## α-quartz SiO2 [P3221], F on O's site next to interstitial F, charge 0, atom: F with 1 Si at 1.59 Å, part of the defect, the higher in binding energy of 2 such
PBEsol ΔSCF on r²SCAN geometries results
remark: such values missed their lab check, which had only other elements
F 1s core-level shift with respect to F_O in the +1 charge state: -3.63 eV

## amorphous HfO2 with 6.7 OH per nm², F atom (bonded to Si; accepting an H bond from O; one of 2 alike) of intact adsorbed SiF4, coverage 0.84 per nm²
PBEsol ΔSCF on r²SCAN+rVV10 geometries results
remark: not checked against measurements; one small patch, and a learned potential made the glass
F 1s binding energy shift relative to F bonded to Si in gas-phase SiF$_{4}$: -4.64 eV

## amorphous Al2O3 with 7.2 F per nm², F atom (bonded to 2 Al of the surface) of reacted NF3 (split into NO (with O from the slab, with no bond to the surface) and 3 × F (on Al)), coverage 0.90 per nm²
HSE06 ΔSCF on r²SCAN+rVV10 geometries results
remark: not checked against measurements; one small patch, and a learned potential made the glass; the surface is metastable, as it has a lower form; other products may be lower
F 1s binding energy shift relative to F bonded to N in gas-phase NF$_{3}$: -1.58 eV

## silicon, F–C complex ($\mathrm{F_{i}}$–$\mathrm{C_{Si}}$), charge +1, atom: F with 2 Si at 1.74 to 1.79 Å, part of the defect
PBEsol ΔSCF on r²SCAN geometries results
remark: such values missed their lab check, which had only other elements; one k-point can split like atoms by about 0.3 eV
ΔE$_{B}$(F 1s) relative to F_i (q = +1): 0.02 eV